DFT results

Formula  Space group  System  Theory  Remark  Result
Li₂MnBr₅  Cm, No. 8  substitutional cadmium impurity at the manganese site, 1/4 substitution  r2SCAN meta-GGA  -  total magnetic moment per cell 3 μ_B; largest local spin magnetic moment μ_spin 3.884 μ_B
beta-Nb₂C  -  -  DFT-LDA  -  DOS near E_F (about ±0.4 eV) 0.513 states/eV per atom
Pd₃NiSe₈  C2/m, No. 12  substitutional chlorine impurity at the selenium site (site 2 of 3), 1/24 substitution  HSE06+D3(BJ)  -  energy of substitution 0.08 eV
TaTcIrAl  F-43m  (110) surface, 6.5 Å film  PBEsol+DMFT  -  max. long-lived d moment (PM state) 0.194 μ_B; largest unscreened (instantaneous) d-shell local moment 1.697 μ_B; quasiparticle mass renormalisation 1.093
Ge₈Ru₂AsP₇  P1, No. 1  far configuration  HSE06 hybrid DFT  -  lattice parameter a 8.912 Å; b lattice parameter 9.473 Å; c-axis length 9.833 Å; closest separation of the As atom pair 4.828 Å
δ′-NbN  P6₃/mmc, No. 194  substitutional arsenic impurity at the niobium site, 1/24 substitution  DFT (PBEsol)  -  energy of substitution 5.03 eV
Ca₄YSe₅  I4/m, No. 87  -  DFT (PBEsol)  without LO-TO splitting  highest-frequency Γ mode without LO–TO splitting 212 cm^-1
HfNi₂Si₂  I4/mmm, No. 139  substitutional sodium impurity at the hafnium site, 1/5 substitution  HSE06 hybrid DFT  -  DOS near E_F (about ±0.4 eV) 0.360 states/eV per atom